r²SCAN+rVV10 gives tBuNH2 adsorbed on Ru(0001), with a quarter layer of O in hcp hollows (2×2) (molecularly adsorbed at 0.99 per nm²) a shortest bond from adsorbate N to surface Ru of 2.25 Å, a shortest hydrogen bond (N-H···O, from the adsorbate's H to the acceptor) of 2.24 Å and a largest change in C-N bond length on adsorption of 0.035 Å.